Calculated properties

r2SCAN run on amorphous ternary oxide containing indium and zinc in a mole ratio of 1 to 3, O atom (bonded to 1 In and 3 Zn at 1.97 to 2.20 Å), defect-free, quenched sample 6 (remark: such values missed their lab check; a learned potential made the glass) finished: ¹⁷O quadrupole coupling constant (C_Q) = -2.43 MHz, EFG asymmetry parameter η = 0.55
HSE06 on r²SCAN geometries run on amorphous oxide with a metal composition of In:Ga:Zn = 3:1:1, O atom (bonded to 2 In and 2 Ga; 4.00 Å from the defect) at an O vacancy holding one H (charge -1; as H on metal; the missing O was bonded to 2 In and 2 Zn; nearest metals Zn at 1.7 Å, Zn at 1.9 Å, In at 2.4 Å, Zn at 2.5 Å and Ga at 3.2 Å) (remark: such values missed their lab check; a learned potential made the glass; it may ionize in a larger cell; metals trap two of the electrons, and in HSE06 such forms are almost never as stable as charge +1; includes a lasting rearrangement of the glass) finished: ¹⁷O quadrupole coupling constant (C_Q) = -2.00 MHz
HSE06 on r²SCAN geometries run on amorphous In-Zn oxide (In:Zn = 5:1), O atom (bonded to 3 In and 1 Zn; 3.82 Å from the defect) at interstitial H (charge +1; as a hydroxyl; nearest metals Zn at 2.5 Å, In at 2.6 Å, In at 2.7 Å, In at 2.9 Å and In at 3.1 Å) (remark: such values missed their lab check; a learned potential made the glass) finished: ¹⁷O quadrupole coupling constant (C_Q) = -2.60 MHz
HSE06 on r²SCAN geometries run on amorphous ternary oxide containing indium and gallium in a mole ratio of 3 to 1, O atom (bonded to 4 In; 3.14 Å from the defect) at an O vacancy (charge +2; the missing O was bonded to 3 In and 1 Ga; nearest metals Ga at 2.0 Å, In at 2.3 Å, In at 2.7 Å, In at 2.8 Å and In at 3.1 Å) (remark: such values missed their lab check; a learned potential made the glass) finished: ¹⁷O quadrupole coupling constant (C_Q) = 2.15 MHz
LAK on r²SCAN geometries run on amorphous In-Zn oxide (In:Zn = 1:1), O atom (bonded to 2 In and 1 Zn; to 3 In and 1 Zn without the defect; 3.30 Å from the defect) at an O vacancy (charge 0; the missing O was bonded to 1 In and 3 Zn; nearest metals In at 1.5 Å, Zn at 1.9 Å, Zn at 2.2 Å, Zn at 2.9 Å and Zn at 3.3 Å) (remark: such values missed their lab check; a learned potential made the glass; the sign means little, as η is near 1) finished: ¹⁷O quadrupole coupling constant (C_Q) = -2.90 MHz
r2SCAN run on amorphous In-Ga oxide (In:Ga = 1:2), O atom (bonded to 1 In and 2 Ga; 3.05 Å from the defect) at an O vacancy (charge 0; the missing O was bonded to 3 Ga; nearest metals Ga at 1.6 Å, Ga at 2.0 Å, Ga at 2.1 Å, In at 3.3 Å and Ga at 3.4 Å) (remark: such values missed their lab check; a learned potential made the glass; includes a lasting rearrangement of the glass) finished: ¹⁷O quadrupole coupling constant (C_Q) = 5.38 MHz, EFG asymmetry parameter η = 0.28
r2SCAN run on amorphous ternary oxide containing indium and gallium in a mole ratio of 2 to 1, O atom (bonded to 1 In and 3 Ga; to 1 In and 2 Ga without the defect; 3.77 Å from the defect) at an O vacancy (charge +2; the missing O was bonded to 2 In and 2 Ga; nearest metals In at 1.8 Å, Ga at 2.1 Å, In at 2.2 Å, Ga at 2.6 Å and Ga at 3.4 Å) (remark: such values missed their lab check; a learned potential made the glass; includes a lasting rearrangement of the glass) finished: ¹⁷O quadrupole coupling constant (C_Q) = 2.87 MHz, EFG asymmetry parameter η = 0.60
HSE06 on r²SCAN geometries run on amorphous oxide with a metal composition of In:Ga:Zn = 2:1:3, O atom (bonded to 2 In and 1 Ga at 1.83 to 2.15 Å), defect-free, quenched sample 5 (remark: such values missed their lab check; a learned potential made the glass) finished: ¹⁷O quadrupole coupling constant (C_Q) = 3.48 MHz